DFT results

* zinc-blende ZnS (No. 216), O diffusing interstitially, path: the lowest for long-range travel, charge 0: r²SCAN (remark: not checked against measurements) E$_{mig}$ 1.44 eV, activation volume for migration (positive when the barrier increases with pressure) 0.2 Å3, dE_m/dε for in-plane biaxial strain, (001) plane (ε > 0 in tension, min. over orientations) -22 meV/%, strain derivative of the migration barrier for biaxial strain in the (001) plane (tensile positive), maximum over orientations 42 meV/%, lowest (signed) strain coefficient of the migration energy among orientations, under uniaxial tension along [110] -11 meV/%, maximum strain derivative of the migration barrier over orientations, uniaxial stress along [110] (tensile strain positive) 27 meV/%